According to transition-state theory on ωB97M-V//r²SCAN+rVV10, MoO2Cl2 adsorbed on chlorinated (-111) face of monoclinic-phase HfO₂ with 2.3 singly coordinated and 6.9 bridging Cl ligands per nm² (1.31 nm² periodic slab, gas held at 10 Pa) (remark: not checked against measurements; includes the strain of a crowded layer) has a log10 of the equilibrium fractional coverage by the intact molecule, ignoring reactions (250 °C) of -8.4.